DFT results

Sc3MoN4 (P-1), temperature: 300 by r2SCAN meta-GGA => four-phonon (4ph) share of scattering among the phonons responsible for heat transport at room temperature from the Peierls–Boltzmann equation in r2SCAN 1.8 %, Λ50 at room temperature (phonon BTE, r2SCAN) 103.3 nm, relative increase in r²SCAN κ_lat at room temperature on removing phonon-isotope scattering 2.2 %